Task: estimate the DFT-PBEsol result for tetragonal CaCo2SiSb in I4mm, tetragonal (-2.4% biaxial strain in the (001) plane).
Answer: density of electronic states g(E) within roughly 0.2 eV on either side of the Fermi level 0.483 states/eV per atom, elastic strain energy 9.552 meV per atom and average in-plane stress (tensile positive) -4.130 GPa

Q: What does HISS give for hexagonal LiHf4InC2 in P-6m2, hexagonal?
A: The density of electronic states g(E) within roughly 0.2 eV on either side of the Fermi level is 0.421 states/eV per atom.

Q: What does DFT-r2SCAN give for Ti2Ge in P-62m?
A: The density of electronic states g(E) within roughly 0.2 eV on either side of the Fermi level is 0.564 states/eV per atom.

Q: What does DFT (LDA) give for BaNiPF in P4/nmm (+1.6% biaxial strain in the (001) plane)?
A: The density of electronic states g(E) within roughly 0.2 eV on either side of the Fermi level is 0.411 states/eV per atom.

Task: estimate the WC result for tetragonal ScCoC2 in P4/nmm, tetragonal.
Answer: density of electronic states g(E) within roughly 0.2 eV on either side of the Fermi level 0.172 states/eV per atom

Q: What does rSCAN give for monoclinic HfZr2S2Se2Te2 in Cm, monoclinic?
A: The density of electronic states g(E) within roughly 0.2 eV on either side of the Fermi level is 0.106 states/eV per atom.

Q: What does r2SCAN-L give for tetragonal WTi2Al in P42/mmc, tetragonal?
A: The density of electronic states g(E) within roughly 0.2 eV on either side of the Fermi level is 1.469 states/eV per atom.

Q: What does N12 give for orthorhombic Y2Ir2Cu in Immm, orthorhombic?
A: The density of electronic states g(E) within roughly 0.2 eV on either side of the Fermi level is 0.585 states/eV per atom.

Q: What does HSE12 give for hexagonal niobium arsenide in P-6m2, hexagonal?
A: The density of electronic states g(E) within roughly 0.2 eV on either side of the Fermi level is 0.134 states/eV per atom.

Q: What does WC give for SrAl4 in I4/mmm (remark: doubtful)?
A: The density of electronic states g(E) within roughly 0.2 eV on either side of the Fermi level is 0.403 states/eV per atom.

Task: estimate the DFT (LDA) result for tetragonal Ru3Al2Si in P4/mmm, tetragonal.
Answer: density of electronic states g(E) within roughly 0.2 eV on either side of the Fermi level 0.599 states/eV per atom

Task: estimate the optB88-vdW result for orthorhombic NbRuRhCu in Pmmm, orthorhombic (on the lattice of NbRuNiCu).
Answer: density of electronic states g(E) within roughly 0.2 eV on either side of the Fermi level 0.940 states/eV per atom and mean Fermi speed 2.750 10⁵ m/s

Task: estimate the HSEsol result for tetragonal LiZrBi in P4/nmm, tetragonal.
Answer: density of electronic states g(E) within roughly 0.2 eV on either side of the Fermi level 0.570 states/eV per atom

Task: estimate the r2SCAN+rVV10 result for orthorhombic Ir2PdZn3 in Cmmm, orthorhombic.
Answer: density of electronic states g(E) within roughly 0.2 eV on either side of the Fermi level 0.388 states/eV per atom

Task: estimate the DFT-HSE06 result for tetragonal CaHf2Pt3 in P4/mmm, tetragonal.
Answer: density of electronic states g(E) within roughly 0.2 eV on either side of the Fermi level 0.460 states/eV per atom

Q: What does rev-vdW-DF2 give for Ni5Si in Cmmm?
A: The density of electronic states g(E) within roughly 0.2 eV on either side of the Fermi level is 1.232 states/eV per atom, the spin polarization near the Fermi level is -15.86 % and the maximum site-projected spin moment is 0.101 μB.

Task: estimate the DFT-r2SCAN result for orthorhombic ordered W0.5Mo0.5Pt in Pmmm, orthorhombic.
Answer: density of electronic states g(E) within roughly 0.2 eV on either side of the Fermi level 0.746 states/eV per atom, mean Fermi speed 3.856 10⁵ m/s, isotropically averaged Drude plasma energy 5.969 eV and ⟨ρλ⟩ (orientational average) 8.209 10⁻¹⁶ Ω m²

Task: estimate the DFT-PBEsol result for tetragonal Ti2CuGe in P4/mmm, tetragonal (+1% biaxial strain in the (001) plane).
Answer: density of electronic states g(E) within roughly 0.2 eV on either side of the Fermi level 1.002 states/eV per atom, mean Fermi speed 2.547 10⁵ m/s, elastic strain energy 1.123 meV per atom and average in-plane stress (tensile positive) 1.123 GPa

Q: What does DFT-HSE06 give for ScSbSe in I4/mmm (remark: doubtful: the k-mesh, or the interpolation on it, may be too coarse)?
A: The density of electronic states g(E) within roughly 0.2 eV on either side of the Fermi level is 0.043 states/eV per atom.

Task: estimate the MS2 result for cubic LaYCuZn in F-43m, cubic (on the lattice of LaYAgZn).
Answer: density of electronic states g(E) within roughly 0.2 eV on either side of the Fermi level 0.938 states/eV per atom and mean Fermi speed 3.326 10⁵ m/s

Q: What does DFT-HSE06 give for orthorhombic TiRh5 in Cmmm, orthorhombic (+2% uniaxial strain along [001], other dimensions held)?
A: The density of electronic states g(E) within roughly 0.2 eV on either side of the Fermi level is 0.666 states/eV per atom, the elastic strain energy is 6.843 meV per atom and the uniaxial tensile stress (negative in compression) is 7.804 GPa.

Q: What does DFT-r2SCAN give for rhombohedral AuInTe2 in R3m, rhombohedral?
A: The density of electronic states g(E) within roughly 0.2 eV on either side of the Fermi level is 0.213 states/eV per atom and the mean Fermi speed is 4.109 10⁵ m/s.

Task: estimate the DFT-PBEsol result for tetragonal MnGaGe in P4/nmm, tetragonal (-2.4% uniaxial strain along [100], other dimensions held).
Answer: density of electronic states g(E) within roughly 0.2 eV on either side of the Fermi level 0.575 states/eV per atom, spin polarization near the Fermi level -54.92 %, maximum site-projected spin moment 1.757 μB and uniaxial tensile stress (negative in compression) -4.620 GPa
In experiments on unstrained MnGaGe (Cu2Sb type, P4/nmm), the ordered moment is 1.66 μB (for Mn, M(I) site).

Q: What does SG4 give for monoclinic Cu2HgSnSTe3 in Cm, monoclinic?
A: The density of electronic states g(E) within roughly 0.2 eV on either side of the Fermi level is 0.081 states/eV per atom.